Simulation summary

Ag3Au5 (I4/mmm), +2% biaxial strain in the (110) plane by PBEsol -> strain energy per atom 3.392 meV per atom, average in-plane stress (tensile positive) 1.594 GPa